Relaxed structures from a DFT study of these cases:
- Mo(CO)6 adsorbed on a full inhibitor layer of pyrrole (bound by pyrrole → C4H4N* + ½ H2; 3.9 per nm²) on bare TiN(100)
- the reaction [C4H4N]* + Mo(CO)6 → [C4H4N]Mo(CO)5* + CO at a full inhibitor layer of pyrrole (bound by pyrrole → C4H4N* + ½ H2; 3.9 per nm²) on bare TiN(100)
- the reaction Mo(CO)6 → Mo(CO)5* + CO* at a full inhibitor layer of pyrrole (bound by pyrrole → C4H4N* + ½ H2; 3.9 per nm²) on bare TiN(100)
- Mo(CO)6 adsorbed on a full inhibitor layer of pyrrole (bound by pyrrole → C4H4N* + ½ H2; 3.9 per nm²), less one molecule per cell, on bare TiN(100)
- the reaction [C4H4N]* + Mo(CO)6 → [C4H4N]Mo(CO)5* + CO at a full inhibitor layer of pyrrole (bound by pyrrole → C4H4N* + ½ H2; 3.9 per nm²), less one molecule per cell, on bare TiN(100)
- the reaction Mo(CO)6 → Mo(CO)5* + CO* at a full inhibitor layer of pyrrole (bound by pyrrole → C4H4N* + ½ H2; 3.9 per nm²), less one molecule per cell, on bare TiN(100)

They can include metastable forms and reference structures, such as a clean host or a free molecule. Learned potentials proposed many of the starting structures, and made any amorphous part.

A slab (C30H24MoN86O6Ti80), relaxed in r2SCAN+rVV10 with the first 80 atoms held:
227
Lattice="13.3585 0 0 0 13.3585 0 0 0 30" pbc="T T F"
N 0 0 6
N 6.679 0 6
Ti 4.676 0.668 6
Ti 11.355 0.668 6
N 2.672 1.336 6
N 9.351 1.336 6
Ti 0.668 2.004 6
Ti 7.347 2.004 6
N 5.343 2.672 6
N 12.023 2.672 6
Ti 3.34 3.34 6
Ti 10.019 3.34 6
N 1.336 4.008 6
N 8.015 4.008 6
Ti 6.011 4.676 6
Ti 12.691 4.676 6
N 4.008 5.343 6
N 10.687 5.343 6
Ti 2.004 6.011 6
Ti 8.683 6.011 6
N 0 6.679 6
N 6.679 6.679 6
Ti 4.676 7.347 6
Ti 11.355 7.347 6
N 2.672 8.015 6
N 9.351 8.015 6
Ti 0.668 8.683 6
Ti 7.347 8.683 6
N 5.343 9.351 6
N 12.023 9.351 6
Ti 3.34 10.019 6
Ti 10.019 10.019 6
N 1.336 10.687 6
N 8.015 10.687 6
Ti 6.011 11.355 6
Ti 12.691 11.355 6
N 4.008 12.023 6
N 10.687 12.023 6
Ti 2.004 12.691 6
Ti 8.683 12.691 6
Ti 0 0 8.112
Ti 6.679 0 8.112
N 4.676 0.668 8.112
N 11.355 0.668 8.112
Ti 2.672 1.336 8.112
Ti 9.351 1.336 8.112
N 0.668 2.004 8.112
N 7.347 2.004 8.112
Ti 5.343 2.672 8.112
Ti 12.023 2.672 8.112
N 3.34 3.34 8.112
N 10.019 3.34 8.112
Ti 1.336 4.008 8.112
Ti 8.015 4.008 8.112
N 6.011 4.676 8.112
N 12.691 4.676 8.112
Ti 4.008 5.343 8.112
Ti 10.687 5.343 8.112
N 2.004 6.011 8.112
N 8.683 6.011 8.112
Ti 0 6.679 8.112
Ti 6.679 6.679 8.112
N 4.676 7.347 8.112
N 11.355 7.347 8.112
Ti 2.672 8.015 8.112
Ti 9.351 8.015 8.112
N 0.668 8.683 8.112
N 7.347 8.683 8.112
Ti 5.343 9.351 8.112
Ti 12.023 9.351 8.112
N 3.34 10.019 8.112
N 10.019 10.019 8.112
Ti 1.336 10.687 8.112
Ti 8.015 10.687 8.112
N 6.011 11.355 8.112
N 12.691 11.355 8.112
Ti 4.008 12.023 8.112
Ti 10.687 12.023 8.112
N 2.004 12.691 8.112
N 8.683 12.691 8.112
N 13.354 0.006 10.246
Ti 4.687 0.702 10.224
Ti 11.327 0.667 10.236
N 2.672 1.33 10.242
Ti 0.673 2.005 10.229
Ti 7.368 2.009 10.244
N 12.023 2.672 10.235
Ti 3.347 3.341 10.217
Ti 9.993 3.307 10.238
N 1.337 4.011 10.248
N 8.017 4.018 10.228
Ti 6.022 4.628 10.239
Ti 12.688 4.696 10.218
N 10.686 5.335 10.249
N 4.018 5.351 10.247
Ti 1.99 6.012 10.199
Ti 8.7 6.019 10.244
Ti 11.345 7.346 10.232
Ti 4.69 7.384 10.239
N 2.673 8.013 10.249
Ti 0.668 8.686 10.233
Ti 7.365 8.676 10.231
N 12.021 9.355 10.249
Ti 3.324 10.017 10.226
Ti 10.012 10.01 10.234
Ti 6.003 11.307 10.229
Ti 12.702 11.367 10.243
N 4.01 12.027 10.243
N 10.686 12.019 10.243
Ti 1.992 12.666 10.224
Ti 8.699 12.73 10.23
N 6.677 13.349 10.246
N 9.348 1.336 10.259
N 5.347 2.668 10.254
N 6.682 6.667 10.251
N 13.355 6.686 10.262
N 9.355 8.013 10.258
N 5.344 9.348 10.256
N 1.331 10.683 10.257
N 8.017 10.694 10.256
Ti 2.671 1.353 12.236
Ti 12.023 2.645 12.231
Ti 4.012 5.341 12.24
N 2.044 6.012 12.236
Ti 6.694 6.686 12.245
Ti 3.99 12.021 12.234
Ti 6.693 13.35 12.235
Ti 0.051 -0.001 12.28
N 4.667 0.654 12.342
N 11.348 0.688 12.319
N 0.673 2.025 12.348
N 7.316 1.957 12.301
N 3.325 3.35 12.331
N 10.06 3.333 12.285
Ti 1.338 4.03 12.303
Ti 8.021 3.965 12.304
N 12.679 4.669 12.275
Ti 10.693 5.355 12.29
N 8.685 6.007 12.337
Ti 2.668 8.009 12.259
N 0.66 8.663 12.324
N 7.363 8.677 12.341
Ti 12.023 9.352 12.254
N 3.321 10.023 12.326
N 10.019 10.035 12.323
Ti 8.016 10.657 12.258
N 6.012 11.36 12.348
N 12.681 11.368 12.335
Ti 10.655 12.061 12.295
N 8.665 12.706 12.316
N 6.004 4.676 12.353
Ti 0 6.663 12.415
N 4.678 7.337 12.367
N 11.369 7.344 12.356
N 2.015 12.7 12.351
Ti 5.305 2.668 12.464
Ti 9.371 8.011 12.506
Ti 5.334 9.358 12.458
Ti 1.32 10.686 12.484
Ti 9.335 1.399 12.795
C 8.559 2.8 14.233
N 0.474 6.211 14.435
N 5.245 2.627 14.51
H 0.159 4.082 14.549
N 9.486 8.041 14.524
N 5.309 9.443 14.497
N 1.111 10.609 14.498
H 11.55 12.444 14.519
O 0.199 0.405 14.631
O 8.086 3.83 14.555
O 10.896 4.846 14.59
C 0.865 4.894 14.665
H 12.339 10.362 14.694
C 10.485 12.482 14.702
N 9.803 0.354 14.768
H 4.909 0.539 14.878
H 4.779 7.429 14.934
H 11.568 7.657 14.906
H 5.823 11.483 14.868
C 11.037 3.755 14.979
H 5.527 4.695 14.977
C 1.44 6.987 15.006
H 1.359 8.068 15
H 7.432 8.457 14.982
C 12.734 1.108 15.061
H 3.154 10.726 15.136
C 13.299 10.378 15.191
C 5.044 1.519 15.311
C 10.607 7.919 15.322
C 5.001 8.402 15.34
C 5.548 10.535 15.302
C 9.733 11.478 15.287
C 8.603 0.051 15.388
C 5.329 3.705 15.36
C 2.052 4.861 15.394
C 8.424 8.293 15.37
H 10.035 10.449 15.432
C 2.123 10.602 15.431
H 7.862 0.819 15.565
C 2.426 6.199 15.603
C 8.525 12.069 15.71
H 2.557 3.981 15.767
Mo 11.179 2.006 15.947
H 3.263 6.556 16.178
H 7.714 11.567 16.211
C 0.204 10.231 16.535
C 5.014 1.892 16.64
C 10.258 8.084 16.645
C 5.398 10.189 16.63
C 5.197 3.297 16.67
C 8.86 8.319 16.676
C 5.049 8.818 16.654
C 1.606 10.381 16.689
C 9.524 2.64 17.045
C 12.395 3.022 17.123
H 12.832 10.04 17.306
C 11.294 0.458 17.359
H 4.868 1.234 17.482
H 5.237 3.931 17.543
H 10.932 8.024 17.487
H 4.856 8.212 17.526
H 8.24 8.491 17.543
H 5.515 10.846 17.479
H 2.174 10.326 17.604
O 8.653 2.981 17.691
O 13.108 3.598 17.813
O 11.408 13.067 18.205

A slab (C29H24MoN86O5Ti80), relaxed in r2SCAN+rVV10 with the first 80 atoms held:
225
Lattice="13.3585 0 0 0 13.3585 0 0 0 30" pbc="T T F"
N 0 0 6
N 6.679 0 6
Ti 4.676 0.668 6
Ti 11.355 0.668 6
N 2.672 1.336 6
N 9.351 1.336 6
Ti 0.668 2.004 6
Ti 7.347 2.004 6
N 5.343 2.672 6
N 12.023 2.672 6
Ti 3.34 3.34 6
Ti 10.019 3.34 6
N 1.336 4.008 6
N 8.015 4.008 6
Ti 6.011 4.676 6
Ti 12.691 4.676 6
N 4.008 5.343 6
N 10.687 5.343 6
Ti 2.004 6.011 6
Ti 8.683 6.011 6
N 0 6.679 6
N 6.679 6.679 6
Ti 4.676 7.347 6
Ti 11.355 7.347 6
N 2.672 8.015 6
N 9.351 8.015 6
Ti 0.668 8.683 6
Ti 7.347 8.683 6
N 5.343 9.351 6
N 12.023 9.351 6
Ti 3.34 10.019 6
Ti 10.019 10.019 6
N 1.336 10.687 6
N 8.015 10.687 6
Ti 6.011 11.355 6
Ti 12.691 11.355 6
N 4.008 12.023 6
N 10.687 12.023 6
Ti 2.004 12.691 6
Ti 8.683 12.691 6
Ti 0 0 8.112
Ti 6.679 0 8.112
N 4.676 0.668 8.112
N 11.355 0.668 8.112
Ti 2.672 1.336 8.112
Ti 9.351 1.336 8.112
N 0.668 2.004 8.112
N 7.347 2.004 8.112
Ti 5.343 2.672 8.112
Ti 12.023 2.672 8.112
N 3.34 3.34 8.112
N 10.019 3.34 8.112
Ti 1.336 4.008 8.112
Ti 8.015 4.008 8.112
N 6.011 4.676 8.112
N 12.691 4.676 8.112
Ti 4.008 5.343 8.112
Ti 10.687 5.343 8.112
N 2.004 6.011 8.112
N 8.683 6.011 8.112
Ti 0 6.679 8.112
Ti 6.679 6.679 8.112
N 4.676 7.347 8.112
N 11.355 7.347 8.112
Ti 2.672 8.015 8.112
Ti 9.351 8.015 8.112
N 0.668 8.683 8.112
N 7.347 8.683 8.112
Ti 5.343 9.351 8.112
Ti 12.023 9.351 8.112
N 3.34 10.019 8.112
N 10.019 10.019 8.112
Ti 1.336 10.687 8.112
Ti 8.015 10.687 8.112
N 6.011 11.355 8.112
N 12.691 11.355 8.112
Ti 4.008 12.023 8.112
Ti 10.687 12.023 8.112
N 2.004 12.691 8.112
N 8.683 12.691 8.112
N 0.002 0.004 10.244
Ti 4.688 0.701 10.232
Ti 11.355 0.665 10.224
N 2.67 1.332 10.247
Ti 0.667 2.012 10.238
Ti 7.342 2.002 10.226
N 12.023 2.674 10.238
Ti 3.35 3.338 10.219
Ti 10.016 3.323 10.231
N 8.018 4.013 10.241
Ti 6.003 4.642 10.223
Ti 12.687 4.692 10.22
N 10.684 5.338 10.242
N 4.012 5.353 10.245
Ti 1.991 6.009 10.201
Ti 8.7 6.039 10.226
N 6.679 6.672 10.245
Ti 11.348 7.341 10.228
Ti 4.687 7.386 10.234
Ti 0.665 8.688 10.239
Ti 7.36 8.681 10.226
Ti 3.321 10.021 10.23
Ti 10.012 9.996 10.229
N 8.015 10.69 10.247
Ti 5.999 11.318 10.235
Ti 12.711 11.359 10.244
N 4.008 12.03 10.249
N 10.688 12.015 10.246
Ti 1.991 12.669 10.228
Ti 8.685 12.708 10.211
N 9.351 1.335 10.258
N 5.345 2.671 10.252
N 1.336 4.011 10.252
N 13.356 6.685 10.262
N 2.67 8.014 10.251
N 9.354 8.015 10.258
N 5.342 9.352 10.255
N 12.022 9.353 10.253
N 1.333 10.683 10.26
N 6.675 13.35 10.25
Ti 2.674 1.357 12.242
Ti 8.01 3.99 12.229
Ti 4.012 5.339 12.241
N 2.044 6.014 12.235
Ti 6.689 6.684 12.236
Ti 8.015 10.678 12.248
Ti 4.001 12.023 12.241
Ti 0.018 0.006 12.287
Ti 6.694 0.009 12.259
N 11.365 0.667 12.308
N 7.355 2.005 12.327
Ti 12.012 2.665 12.253
N 10 3.328 12.329
N 3.328 3.351 12.33
Ti 1.34 4.031 12.31
N 6.017 4.684 12.349
N 12.671 4.665 12.286
Ti 10.676 5.347 12.288
N 11.366 7.337 12.332
Ti 2.664 8.008 12.262
N 0.656 8.666 12.334
N 7.366 8.673 12.326
Ti 12.017 9.35 12.264
N 3.326 10.024 12.333
N 10.016 10.04 12.327
Ti 10.662 12.037 12.266
N 2.015 12.706 12.343
N 8.661 12.686 12.278
N 4.672 0.663 12.361
Ti 9.374 1.319 12.374
N 0.675 2.027 12.352
N 8.672 6 12.353
Ti 13.351 6.653 12.411
N 4.676 7.34 12.355
N 6.01 11.36 12.355
N 12.678 11.358 12.361
Ti 5.337 2.674 12.459
Ti 9.365 8.012 12.495
Ti 5.338 9.348 12.458
Ti 1.316 10.691 12.498
N 0.478 6.215 14.435
N 5.3 2.707 14.507
N 9.596 8.095 14.5
N 5.39 9.324 14.492
N 1.216 10.666 14.515
O 0.051 0.412 14.621
N 9.566 0.837 14.607
H 0.227 4.08 14.561
O 10.799 5.031 14.56
C 0.916 4.912 14.661
H 11.728 7.939 14.747
H 11.033 12.596 14.66
C 9.99 12.866 14.797
H 4.296 0.861 14.925
C 10.962 3.925 14.907
H 6.247 4.586 14.921
H 4.893 7.293 14.909
H 12.458 10.666 14.886
H 5.924 11.347 14.872
C 12.605 1.168 14.997
C 1.422 7.023 15
H 1.304 8.101 14.995
H 3.309 10.586 14.985
C 8.259 0.852 15.074
H 7.686 1.77 15.077
H 7.555 8.377 15.087
C 10.787 8.232 15.188
C 4.712 1.772 15.33
C 5.757 3.715 15.331
C 5.158 8.252 15.322
C 5.708 10.386 15.307
C 0.09 10.64 15.313
C 2.113 4.919 15.378
C 8.589 8.391 15.392
C 2.302 10.632 15.368
C 8.994 12.104 15.366
C 7.88 12.968 15.536
C 2.438 6.269 15.588
H 2.65 4.054 15.745
H 9.066 11.063 15.658
Mo 11.102 2.182 15.871
H 6.937 12.741 16.007
H 3.265 6.659 16.157
C 10.534 8.599 16.493
C 4.794 2.177 16.649
C 5.468 3.421 16.649
C 5.319 8.629 16.64
C 9.126 8.693 16.627
C 5.669 10 16.63
C 0.454 10.594 16.641
C 1.873 10.595 16.675
C 9.535 2.948 16.999
C 12.405 3.115 17.027
C 11.114 0.662 17.3
H 11.278 8.747 17.26
H 4.417 1.637 17.504
H 5.716 4.029 17.506
H 5.206 7.992 17.505
H 8.565 8.948 17.512
H 2.508 10.556 17.546
H 5.868 10.627 17.486
H 13.138 10.566 17.483
O 8.73 3.38 17.677
O 13.165 3.639 17.709
O 11.161 13.281 18.163
